With PBE+D3(BJ), we obtain for Ge1 S1 Se1 (P3m1, trigonal) a bulk modulus of 40 GPa.